Simulation summary

Formula	Case	Theory	Remark	Result
otherwise H-covered diamond(001)-2×1	reaction PH3(g) → PH2* + H* (dissociative adsorption) at the two atoms of one dimer (bare C and bare C), 1.01 nm² surface cell	transition-state theory on r²SCAN+rVV10	this method missed its lab check on barriers; a lower path may exist	common logarithm of the barrier-crossing frequency per free site, in s⁻¹, from the gas at 1 Torr and 700 °C 3.6; common logarithm of the barrier-crossing frequency per free site, in s⁻¹, from the gas at 1 Torr and 900 °C 3.7; common logarithm of the barrier-crossing frequency per free site, in s⁻¹, from the gas at 1 Torr and 1100 °C 3.8
β-Si3N4(0001) slab with 6.0 NH2 and 6.0 NH surface sites per nm²	reaction N-Si(SiCl3)Cl2* + NH2 → N-Si(SiCl3)Cl(NH2)* + Cl (ligand's substitution by a radical; following N-H* + Si2Cl6 → N-Si(SiCl3)Cl2* + HCl; the grafted Si is bonded to one NH of the surface; SiCl3 = trichlorosilyl), 1.50 nm² supercell	transition-state theory on RPBE//r²SCAN+rVV10	not checked against measurements; a barrierless path may exist	common logarithm of the reaction rate in s⁻¹ per open site under 1 Torr of reactant gas at 100 °C -7.7; common logarithm of the reaction rate in s⁻¹ per open site under 1 Torr of reactant gas at 200 °C -5.6; common logarithm of the reaction rate in s⁻¹ per open site under 1 Torr of reactant gas at 300 °C -4.3; common logarithm of the reaction rate in s⁻¹ per open site under 1 Torr of reactant gas at 400 °C -3.3
bare MgO(100)	etch step CF4(g) → CF3 (on 1 Mg and 1 O) + F (on 1 Mg), with the surface's Mg-O parted (CF4 breaking its C-F bond), 1.41 nm² cell	transition-state theory on RPBE//r²SCAN+rVV10	not checked against measurements; a lower path may exist	log10 of the elementary-step rate per free surface site in s⁻¹ from the gas at p = 1 Torr and T = 25 °C -44.3; log10 of the elementary-step rate per free surface site in s⁻¹ from the gas at p = 1 Torr and T = 250 °C -24.6; log10 of the elementary-step rate per free surface site in s⁻¹ from the gas at p = 1 Torr and T = 600 °C -13.8
β-ZrF4(-111)	ligand transfer F* + Ga(CH3)3 → CH3* + GaF(CH3)2, which hands CH3 to a top Zr atom (originally bonded to 6 F), 1.80 nm² cell	transition-state theory on RPBE//r²SCAN+rVV10	r2SCAN+rVV10 missed its lab check on barriers; a higher saddle may lie on the way; a lower path may exist; the products lie above the transition state	log10 of the gas-surface reaction rate per open site in s⁻¹ at 1 Torr and 150 °C, gas phase as the initial state -13.4; log10 of the gas-surface reaction rate per open site in s⁻¹ at 1 Torr and 250 °C, gas phase as the initial state -11.0; log10 of the gas-surface reaction rate per open site in s⁻¹ at 1 Torr and 350 °C, gas phase as the initial state -9.4
H-covered AlN(000-1)	reaction SiH2Cl2(g) + H* → SiH2Cl* + HCl(g) (exchange with a surface group; the molecule's Cl atom bonds to the surface group's H atom, and the rest of the molecule stays on the surface) at a surface N atom, three-quarter H coverage of the outermost atoms, 1.00 nm² cell	transition-state theory on RPBE//r²SCAN+rVV10	not checked against measurements; a higher saddle may lie on the way	common logarithm of the reaction rate in s⁻¹ per open site under 1 Torr of reactant gas at 1100 °C -7.8; common logarithm of the reaction rate in s⁻¹ per open site under 1 Torr of reactant gas at 1350 °C -6.3; common logarithm of the reaction rate in s⁻¹ per open site under 1 Torr of reactant gas at 1600 °C -5.1; log10 k for the surface reaction of the adsorbed reactant (k in s⁻¹, 1100 °C) 2.9
Ge(100)-(2×1), with one OH and one H on each dimer, and every OH on the same side of the row	etch step (*Ge)2(*GeH)Ge(OH) + HCl(g) → (*Ge)(*GeH)GeCl(OH) + *GeH (HCl breaking the Ge-Ge back bond), at the Ge that starts bonded to O at 1.80, Ge at 2.44, Ge at 2.45 and Ge at 2.52 Å, whose 2.45 Å bond breaks, 1.28 nm² cell	transition-state theory on rev-vdW-DF2//r²SCAN+rVV10	r2SCAN+rVV10 missed its lab check on barriers; a higher saddle may lie on the way; a lower path may exist; the saddle covers only a later part of the step	log10 of the elementary-step rate per free surface site in s⁻¹ from the gas at p = 1 Torr and T = 250 °C -9.4; log10 of the elementary-step rate per free surface site in s⁻¹ from the gas at p = 1 Torr and T = 600 °C -4.3
Si(110):H (1 H per top Si)	etch step (*Si)(*SiH)SiBr2 + HBr(g) → (*SiH)SiBr3 + *SiH (HBr breaking the Si-Si back bond; once the site has reacted with 1 HBr), 1.25 nm² surface cell	transition-state theory on HSE06-D3(BJ)//r²SCAN+rVV10 with a ωB97M-V cluster correction	r2SCAN+rVV10 missed its lab check on barriers; a lower path may exist	log10 of the elementary-step rate per free surface site in s⁻¹ from the gas at p = 1 Torr and T = 25 °C -27.9; log10 of the elementary-step rate per free surface site in s⁻¹ from the gas at p = 1 Torr and T = 250 °C -14.9; log10 of the elementary-step rate per free surface site in s⁻¹ from the gas at p = 1 Torr and T = 600 °C -7.9; log₁₀ of the surface reaction rate constant k (s⁻¹) from the adsorbed state at 25 °C -22.2; log₁₀ of the surface reaction rate constant k (s⁻¹) from the adsorbed state at 250 °C -7.6
hydroxylated α-Al2O3(0001), with 15.3 bridging OH per nm²	reaction O-AlMe2* + N2O → O-AlMe(OMe)* + N2 (oxidant's insertion; following O-H* + AlMe3 → O-AlMe2* + CH4; the grafted Al is bonded to one O and one OH of the surface), 1.37 nm² cell	transition-state theory on RPBE//r²SCAN+rVV10	not checked against measurements	common logarithm of the barrier-crossing frequency per free site, in s⁻¹, from the gas at 1 Torr and 100 °C -21.5; common logarithm of the barrier-crossing frequency per free site, in s⁻¹, from the gas at 1 Torr and 200 °C -16.4; common logarithm of the barrier-crossing frequency per free site, in s⁻¹, from the gas at 1 Torr and 300 °C -13.1; common logarithm of the barrier-crossing frequency per free site, in s⁻¹, from the gas at 1 Torr and 400 °C -10.7
clean rutile SnO2(110) surface	etch step PF3(g) → F (on 1 Sn) + PF2 (on 1 O and 1 Sn) (PF3 breaking its P-F bond), 1.29 nm² surface cell	transition-state theory on rev-vdW-DF2//r²SCAN+rVV10	not checked against measurements; sensitive to the slab's thickness	log10 of the elementary-step rate per free surface site in s⁻¹ from the gas at p = 1 Torr and T = 250 °C 3.7; log10 of the elementary-step rate per free surface site in s⁻¹ from the gas at p = 1 Torr and T = 600 °C 2.8; log₁₀ of the surface reaction rate constant k (s⁻¹) from the adsorbed state at 25 °C 7.1; log₁₀ of the surface reaction rate constant k (s⁻¹) from the adsorbed state at 250 °C 9.3; log₁₀ of the surface reaction rate constant k (s⁻¹) from the adsorbed state at 600 °C 10.5
4H-SiC(0001) with every top-layer Si capped by one OH	reaction O-H* + Si2Cl6 → O-Si(SiCl3)Cl2* + HCl (first ligand exchange; SiCl3 = trichlorosilyl), 0.98 nm² supercell	transition-state theory on HSE06-D3(BJ)//r²SCAN+rVV10 with a ωB97M-V cluster correction	r2SCAN+rVV10 missed its lab check on barriers; on the hexagonally stacked one of this polytype's two terraces	common logarithm of the reaction rate in s⁻¹ per open site under 1 Torr of reactant gas at 100 °C -16.8; common logarithm of the reaction rate in s⁻¹ per open site under 1 Torr of reactant gas at 200 °C -13.4; common logarithm of the reaction rate in s⁻¹ per open site under 1 Torr of reactant gas at 300 °C -11.2; common logarithm of the reaction rate in s⁻¹ per open site under 1 Torr of reactant gas at 400 °C -9.6; log10 k for the surface reaction of the adsorbed reactant (k in s⁻¹, 100 °C) -11.9; log10 k for the surface reaction of the adsorbed reactant (k in s⁻¹, 200 °C) -7.0
α-cristobalite SiO2(101) with a single-silanol density of 4.9 nm⁻²	reaction O-SiH2(NEt2)* + H2 → O-SiH3* + HNEt2 (co-reactant's ligand exchange; following O-H* + SiH2(NEt2)2 → O-SiH2(NEt2)* + HNEt2; the grafted Si is bonded to one O of the surface), 1.63 nm² supercell	transition-state theory on HSE06-D3(BJ)//r²SCAN+rVV10 with a CCSD(T) cluster correction	r2SCAN+rVV10 missed its lab check on barriers; a lower path may exist	common logarithm of the reaction rate in s⁻¹ per open site under 1 Torr of reactant gas at 100 °C -24.1; common logarithm of the reaction rate in s⁻¹ per open site under 1 Torr of reactant gas at 200 °C -18.2; common logarithm of the reaction rate in s⁻¹ per open site under 1 Torr of reactant gas at 300 °C -14.3; common logarithm of the reaction rate in s⁻¹ per open site under 1 Torr of reactant gas at 400 °C -11.6
(111)-oriented bixbyite In2O3 with a clean surface	ligand transfer O* + SOBr2 → O-SOBr* + Br*, which hands Br to a top In atom (originally bonded to 5 O), 1.78 nm² surface cell	transition-state theory on RPBE//r²SCAN+rVV10	not checked against measurements; the barrier may be largely the molecule's release from another site	log10 of the gas-surface reaction rate per open site in s⁻¹ at 1 Torr and 150 °C, gas phase as the initial state -6.4; log10 of the gas-surface reaction rate per open site in s⁻¹ at 1 Torr and 250 °C, gas phase as the initial state -5.2; log10 of the gas-surface reaction rate per open site in s⁻¹ at 1 Torr and 350 °C, gas phase as the initial state -4.3
otherwise clean GaN(10-10)	reaction NH3(g) + CH3* → NH2* + CH4(g) (exchange with a surface group; the molecule's H atom bonds to the surface group's C atom, and the rest of the molecule stays on the surface) at a surface B atom next to N, a neighbouring N bears H, 1.32 nm² cell	transition-state theory on ωB97M-V//r²SCAN+rVV10	not checked against measurements	common logarithm of the barrier-crossing frequency per free site, in s⁻¹, from the gas at 1 Torr and 700 °C 0.5; common logarithm of the barrier-crossing frequency per free site, in s⁻¹, from the gas at 1 Torr and 900 °C 0.9; common logarithm of the barrier-crossing frequency per free site, in s⁻¹, from the gas at 1 Torr and 1100 °C 1.2; log10 k (s⁻¹) for barrier crossing from the adsorbed state, 700 °C 3.6; log10 k (s⁻¹) for barrier crossing from the adsorbed state, 900 °C 5.3; log10 k (s⁻¹) for barrier crossing from the adsorbed state, 1100 °C 6.5
(100)-oriented LiF surface	ligand transfer F* + SiHCl3 → Cl* + SiHFCl2, which hands Cl to a top Li atom (originally bonded to 5 F), 1.18 nm² surface cell	transition-state theory on rev-vdW-DF2//r²SCAN+rVV10	r2SCAN+rVV10 missed its lab check on barriers; the saddle may be that of another motion	log10 of the gas-surface reaction rate per open site in s⁻¹ at 1 Torr and 150 °C, gas phase as the initial state -6.5; log10 of the gas-surface reaction rate per open site in s⁻¹ at 1 Torr and 250 °C, gas phase as the initial state -5.1; log10 of the gas-surface reaction rate per open site in s⁻¹ at 1 Torr and 350 °C, gas phase as the initial state -4.1; log10 k (k in s⁻¹) at 150 °C, starting from the adsorbed state 2.0; log10 k (k in s⁻¹) at 250 °C, starting from the adsorbed state 3.9; log10 k (k in s⁻¹) at 350 °C, starting from the adsorbed state 5.2
(100)-oriented Si0.5Ge0.5 with a 2×1 surface whose dimer atoms each carry one Cl	etch step H(g) → H (on the site's neighbour Si), with none of the surface's bonds parted (the first reaction of H• near the Si-Si back bond of (*Si)2SiCl2; once the site has reacted with 1 Cl2), near the site: one Si that starts bonded to Si at 2.33, Si at 2.35, Si at 2.35 and Ge at 2.41 Å, 1.22 nm² cell	transition-state theory on HSE06-D3(BJ)//r²SCAN+rVV10 with a ωB97M-V cluster correction	r2SCAN+rVV10 missed its lab check on barriers; another bond may react more easily; includes the strain of a crowded layer; one random arrangement of the alloy; semilocal DFT tends to lower or remove radicals' barriers; the saddle may be that of another motion	log10 of the elementary-step rate per free surface site in s⁻¹ from the gas at p = 1 Torr and T = 25 °C 2.2; log10 of the elementary-step rate per free surface site in s⁻¹ from the gas at p = 1 Torr and T = 250 °C 3.5; log10 of the elementary-step rate per free surface site in s⁻¹ from the gas at p = 1 Torr and T = 600 °C 4.2
clean β2(2×4) reconstruction of InAs(001)	reaction H2O(g) → OH* + H* (dissociative adsorption; OH goes to the In atom and H to the As atom) at a threefold atom at the trench's edge and the dimer atom that it bears (bare In and bare As), 2.96 nm² surface cell	transition-state theory on RPBE//r²SCAN+rVV10	r2SCAN+rVV10 missed its lab check on barriers	common logarithm of the barrier-crossing frequency per free site, in s⁻¹, from the gas at 1 Torr and 400 °C -4.2; common logarithm of the barrier-crossing frequency per free site, in s⁻¹, from the gas at 1 Torr and 550 °C -2.9; common logarithm of the barrier-crossing frequency per free site, in s⁻¹, from the gas at 1 Torr and 700 °C -2.0; log10 k (s⁻¹) for barrier crossing from the adsorbed state, 400 °C 4.2
chlorinated (-111) facet of m-HfO2 carrying 9.2 Cl per square nanometre	ligand transfer Cl* + HBr → Br* + HCl, which hands Br to a top Hf atom (originally bonded to 4 O and 3 Cl), 1.31 nm² surface cell	transition-state theory on HSE06-D3(BJ)//r²SCAN+rVV10	r2SCAN+rVV10 missed its lab check on barriers; a lower path may exist; includes the strain of a crowded layer	log10 of the gas-surface reaction rate per open site in s⁻¹ at 1 Torr and 150 °C, gas phase as the initial state -12.4; log10 of the gas-surface reaction rate per open site in s⁻¹ at 1 Torr and 250 °C, gas phase as the initial state -9.6; log10 of the gas-surface reaction rate per open site in s⁻¹ at 1 Torr and 350 °C, gas phase as the initial state -7.7; log10 k (k in s⁻¹) at 150 °C, starting from the adsorbed state -6.0; log10 k (k in s⁻¹) at 250 °C, starting from the adsorbed state -2.6; log10 k (k in s⁻¹) at 350 °C, starting from the adsorbed state -0.4
bare GaSb(110)	reaction Ga(CH3)3(g) → Ga(CH3)2* + CH3* (dissociative adsorption; Ga(CH3)2 goes to the Sb atom and CH3 to the Ga atom) at two bonded surface atoms (bare Ga and bare Sb), 1.58 nm² surface cell	transition-state theory on HSE06-D3(BJ)//r²SCAN+rVV10	r2SCAN+rVV10 missed its lab check on barriers	common logarithm of the barrier-crossing frequency per free site, in s⁻¹, from the gas at 1 Torr and 550 °C 3.7; common logarithm of the barrier-crossing frequency per free site, in s⁻¹, from the gas at 1 Torr and 700 °C 3.1; log10 k (s⁻¹) for barrier crossing from the adsorbed state, 400 °C 10.0; log10 k (s⁻¹) for barrier crossing from the adsorbed state, 550 °C 10.3; log10 k (s⁻¹) for barrier crossing from the adsorbed state, 700 °C 10.6
AlF3 (amorphous)	ligand transfer F* + B(CH3)3 → CH3* + BF(CH3)2, which hands CH3 to a top Al atom (originally bonded to 5 F), 1.39 nm² surface cell	transition-state theory on rev-vdW-DF2//r²SCAN+rVV10	r2SCAN+rVV10 missed its lab check on barriers; a higher saddle may lie on the way; one site of one small amorphous model	log10 of the gas-surface reaction rate per open site in s⁻¹ at 1 Torr and 150 °C, gas phase as the initial state -6.4; log10 of the gas-surface reaction rate per open site in s⁻¹ at 1 Torr and 250 °C, gas phase as the initial state -5.2; log10 of the gas-surface reaction rate per open site in s⁻¹ at 1 Torr and 350 °C, gas phase as the initial state -4.3; log10 k (k in s⁻¹) at 150 °C, starting from the adsorbed state 0.8; log10 k (k in s⁻¹) at 250 °C, starting from the adsorbed state 2.9; log10 k (k in s⁻¹) at 350 °C, starting from the adsorbed state 4.4
otherwise bare InN(11-20)	reaction NH3(g) + CH3* → NH2* + CH4(g) (exchange with a surface group; the molecule's H atom bonds to the surface group's C atom, and the rest of the molecule stays on the surface) at a surface In atom, neighbouring N site occupied by H, cell area 1.40 nm²	transition-state theory on RPBE//r²SCAN+rVV10	not checked against measurements	common logarithm of the barrier-crossing frequency per free site, in s⁻¹, from the gas at 1 Torr and 400 °C -4.3; common logarithm of the barrier-crossing frequency per free site, in s⁻¹, from the gas at 1 Torr and 550 °C -3.2; common logarithm of the barrier-crossing frequency per free site, in s⁻¹, from the gas at 1 Torr and 700 °C -2.4; log10 k (s⁻¹) for barrier crossing from the adsorbed state, 400 °C 0.9; log10 k (s⁻¹) for barrier crossing from the adsorbed state, 550 °C 3.1; log10 k (s⁻¹) for barrier crossing from the adsorbed state, 700 °C 4.6
bare (0001) face of hexagonal-phase La2O3	etch step CH2F2(g) → CH2F (on 1 La and 1 O) + F (on 3 La), with the surface's La-O formed (CH2F2 breaking its C-F bond), 1.20 nm² surface cell	transition-state theory on RPBE//r²SCAN+rVV10	not checked against measurements; a lower path may exist	log10 of the elementary-step rate per free surface site in s⁻¹ from the gas at p = 1 Torr and T = 25 °C -34.3; log10 of the elementary-step rate per free surface site in s⁻¹ from the gas at p = 1 Torr and T = 250 °C -18.7; log10 of the elementary-step rate per free surface site in s⁻¹ from the gas at p = 1 Torr and T = 600 °C -10.1
ScF3(100) (5-fold-coordinated site)	ligand transfer F* + GeCl4 → Cl* + GeFCl3, which hands Cl to a top Sc atom (originally bonded to 5 F), 1.62 nm² surface cell	transition-state theory on rev-vdW-DF2//r²SCAN+rVV10	r2SCAN+rVV10 missed its lab check on barriers; the products lie above the transition state	log10 of the gas-surface reaction rate per open site in s⁻¹ at 1 Torr and 150 °C, gas phase as the initial state -0.3; log10 of the gas-surface reaction rate per open site in s⁻¹ at 1 Torr and 250 °C, gas phase as the initial state -0.2; log10 of the gas-surface reaction rate per open site in s⁻¹ at 1 Torr and 350 °C, gas phase as the initial state -0.1; log10 k (k in s⁻¹) at 150 °C, starting from the adsorbed state 7.9; log10 k (k in s⁻¹) at 250 °C, starting from the adsorbed state 8.8; log10 k (k in s⁻¹) at 350 °C, starting from the adsorbed state 9.5
unpassivated In0.5Ga0.5As(110) surface	etch step *GaBr2 + HBr(g) → *GaBr2-Br + H (on 1 As), where Br is shared with In (HBr splitting its H-Br bond; once the site has reacted with 2 HBr), 1.46 nm² surface cell	transition-state theory on HSE06-D3(BJ)//r²SCAN+rVV10	not checked against measurements; the alloy is an ordered stand-in; the molecule first splits at other atoms	log10 of the elementary-step rate per free surface site in s⁻¹ from the gas at p = 1 Torr and T = 600 °C 4.6; log10(k/s⁻¹) at 25 °C, from an intermediate -6.0; log10(k/s⁻¹) at 250 °C, from an intermediate 2.0; log10(k/s⁻¹) at 600 °C, from an intermediate 6.3
(10-10)-oriented LaCl3 surface	ligand transfer Cl* + Hhfac → hfac* + HCl, which hands hfac to a top La atom (originally bonded to 8 Cl), 1.96 nm² surface cell	transition-state theory on r²SCAN+rVV10	this method missed its lab check on barriers; the products lie above the transition state	log10 of the gas-surface reaction rate per open site in s⁻¹ at 1 Torr and 150 °C, gas phase as the initial state 4.3; log10 of the gas-surface reaction rate per open site in s⁻¹ at 1 Torr and 250 °C, gas phase as the initial state 3.5; log10 of the gas-surface reaction rate per open site in s⁻¹ at 1 Torr and 350 °C, gas phase as the initial state 3.0; log10 k (k in s⁻¹) at 150 °C, starting from the adsorbed state 6.6; log10 k (k in s⁻¹) at 250 °C, starting from the adsorbed state 7.8; log10 k (k in s⁻¹) at 350 °C, starting from the adsorbed state 8.7